{"formula": "tetragonal In2S2Te", "sg": "I4_1md, No. 109", "xc": "r²SCAN", "calculated smallest direct gap [eV]": 2.046}
{"formula": "trigonal SiC", "sg": "P3m1, No. 156", "case": "+1.5% strain applied along the [11-20] axis", "lab value": "unstrained SiC (cubic, F-43m): smallest direct gap 6.0 eV (300 K)", "xc": "HISS", "calculated smallest direct gap [eV]": 4.438, "E(ε) − E(0) [meV atom⁻¹]": 3.669, "axial stress under uniaxial loading (tensile positive) [GPa]": 7.657}
{"formula": "Cd3MgS2Se2", "sg": "P3m1", "xc": "GLLB-SC", "calculated smallest direct gap [eV]": 2.289}
{"formula": "trigonal Rb2LiIrBr6", "sg": "P-3m1, No. 164", "xc": "HSE06", "calculated smallest direct gap [eV]": 3.186, "G_VRH [GPa]": 4.15, "polycrystalline Young's modulus (Hill) [GPa]": 10.96, "second-order elastic constant C11 [GPa]": 22.67, "second-order elastic constant C12 [GPa]": 7.11, "second-order elastic constant C13 [GPa]": 2.30}
{"formula": "orthorhombic AuNCO", "sg": "Cmcm, No. 63", "case": "constrained to the AgNCO lattice", "xc": "HLE17", "calculated smallest direct gap [eV]": 1.703}
{"formula": "monoclinic Cs2CaCd2Se4", "sg": "C2/m, No. 12", "xc": "HSE06", "calculated smallest direct gap [eV]": 2.487}
{"formula": "trigonal Al3AsSb2", "sg": "P3m1, No. 156", "case": "at 1 GPa", "xc": "r2SCAN0", "calculated smallest direct gap [eV]": 1.951}
{"formula": "tetragonal In2Al2P3As", "sg": "P-4m2, No. 115", "xc": "HSE12s", "calculated smallest direct gap [eV]": 1.888}